Hg₂Mo₂O₇ (P2/c), cadmium-for-mercury substitution (CdHg), 1 in 8; PBEsol; computed largest gap near EF 1.804 eV; computed electronic gap between occupied and empty levels 1.804 eV
TiWCu (P4/nmm); PET-OMat-S (machine-learned potential); ΔEf -0.13 eV/atom
AgHgSI (Pmma), Te substituting for I (6-fold site), 1 in 8; r2SCAN; M_tot per cell 0.999 μ_B; maximum spin magnetic moment on a single atom 0.297 μ_B
Pt3Ni4 (Immm), (010) surface, 5.4 Å film; r2SCAN; computed electronic band gap 0.00 eV
HgZn3SSe3 (Cm), (010) surface, 10.0 Å film; HSE06; computed electronic band gap 2.27 eV
Mn₃Se₄Te₂ (P3m1), neutral selenium-site vacancy (VSe) (site 1 of 4), 36-atom cell, from the pure elements; r2SCAN+rVV10 (remark: doubtful: it includes the strain energy of another functional's geometry); formation enthalpy 0.95 eV
Ba₈Cu₅AuZn₂ (Fmm2); HSE06; volume 36.0 A^3/atom
chalcopyrite-type CuPN₂, platinum-for-phosphorus substitution (PtP), 1 in 8; HSE06; computed largest gap near EF 1.839 eV; computed electronic gap between occupied and empty levels 0.431 eV; M_tot per cell 1 μ_B; maximum spin magnetic moment on a single atom 0.241 μ_B